DFT-r2SCAN run on Cs₃Eu(AsO₄)₂ (space group #11) finished: average partial charge on cesium by Bader partitioning = 0.87 e, average partial charge on europium by Bader partitioning = 2.19 e, average partial charge on arsenic by Bader partitioning = 2.79 e, average partial charge on oxygen by Bader partitioning = -1.30 e
r2SCAN+rVV10 run on Ba₈P₅I (space group #82) finished: average partial charge on barium by Bader partitioning = 1.28 e, average partial charge on phosphorus by Bader partitioning = -1.88 e, average partial charge on iodine by Bader partitioning = -0.84 e
DFT-r2SCAN run on SmNiGe2 (space group Cmcm) finished: average partial charge on samarium by Bader partitioning = 1.56 e, average partial charge on nickel by Bader partitioning = -0.52 e, average partial charge on germanium by Bader partitioning = -0.52 e
DFT-r2SCAN run on Co₄Ni₁₅Zn (space group #123) finished: average partial charge on cobalt by Bader partitioning = 0.22 e, average partial charge on nickel by Bader partitioning = -0.08 e, average partial charge on zinc by Bader partitioning = 0.30 e
DFT-r2SCAN run on Ag6AuBi (space group P-6m2) finished: average partial charge on silver by Bader partitioning = 0.04 e, average partial charge on gold by Bader partitioning = -0.41 e, average partial charge on bismuth by Bader partitioning = 0.15 e
r2SCAN+rVV10 run on Cs₆CrAs₄ (space group #186) finished: average partial charge on cesium by Bader partitioning = 0.69 e, average partial charge on chromium by Bader partitioning = 0.86 e, average partial charge on arsenic by Bader partitioning = -1.25 e
DFT-r2SCAN run on La₂CdB₁₀O₁₉ (space group #5) finished: average partial charge on lanthanum by Bader partitioning = 2.29 e, average partial charge on cadmium by Bader partitioning = 1.45 e, average partial charge on boron by Bader partitioning = 2.43 e, average partial charge on oxygen by Bader partitioning = -1.60 e
DFT-r2SCAN run on Ti₃IrPd₂ (space group #123) finished: average partial charge on titanium by Bader partitioning = 1.36 e, average partial charge on iridium by Bader partitioning = -1.62 e, average partial charge on palladium by Bader partitioning = -1.23 e
r2SCAN+rVV10 run on Tl₄CdBr₆ (space group #128) finished: average partial charge on thallium by Bader partitioning = 0.68 e, average partial charge on cadmium by Bader partitioning = 1.05 e, average partial charge on bromine by Bader partitioning = -0.63 e
DFT-r2SCAN run on Pr2Cu2Cd (space group C2/m) finished: average partial charge on praseodymium by Bader partitioning = 1.32 e, average partial charge on copper by Bader partitioning = -0.86 e, average partial charge on cadmium by Bader partitioning = -0.92 e
DFT-r2SCAN run on IrGe₂ (space group #64) finished: average partial charge on iridium by Bader partitioning = -0.93 e, average partial charge on germanium by Bader partitioning = 0.47 e
DFT-r2SCAN run on Nb₆MoZn (space group #139) finished: average partial charge on niobium by Bader partitioning = 0.22 e, average partial charge on molybdenum by Bader partitioning = -0.77 e, average partial charge on zinc by Bader partitioning = -0.56 e